Within r2SCAN+rVV10, the band of the symmetric Si-C stretch of CH3 bonded to Si (mixed with the Si-N stretch of N bonded to two C and Si; one mode per cell) at the reacting site after the step O-H* + SiMe2(NMe2)2 → O-SiMe2(NMe2)* + HNMe2 on alpha-cristobalite SiO2 (101) surface carrying 4.9 × 10¹⁴ single silanols/cm² (cell area 1.6 nm²) (remark: the product may have lower forms; less sure, as it couples to atoms that were held) is found to have an assigned motion's contribution to the vibrational band of 35 %. W on Hf's site next to Y on Hf's site in HfZrO4 [Pc] (polar orthorhombic phase, Hf and Zr in alternate (001) planes, charge 0, spin 1/2, about C1 symmetry) was studied in PBEsol on HSE06 geometries, where its total spin population on the Hf atoms equals 0.01 electrons, its total spin population on the O atoms equals 0.26 electrons, its total spin population on the W atoms equals 0.67 electrons, its total spin population on the Y atoms equals 0.00 electrons and its total spin population on the Zr atoms equals 0.07 electrons. Within LAK on r2SCAN geometries, an O atom (bonded to 1 In, 1 Ga and 2 Zn; 3.26 Å from the defect) at an O vacancy holding one H (charge +1; as H on metal; the missing O was bonded to 1 Ga and 3 Zn; nearest metals Zn at 2.0 Å, Zn at 2.2 Å, Ga at 2.3 Å, Zn at 2.7 Å and Zn at 3.3 Å) in amorphous phase of In-Ga-Zn-O with 2:1:2 cation stoichiometry (remark: such values missed their lab check; a learned potential made the glass) is found to have an oxygen-17 quadrupolar coupling C_Q of -2.63 MHz. An In atom (bonded to 5 O at 2.07 to 2.20 Å) in amorphous In-Ga-Zn oxide (In:Ga:Zn = 1:1:2) (defect-free, quenched sample 8) was studied in HSE06 on r2SCAN geometries (remark: such values missed their lab check, which had only other elements; a learned potential made the glass), where its QCC C_Q for In-115 equals 244 MHz.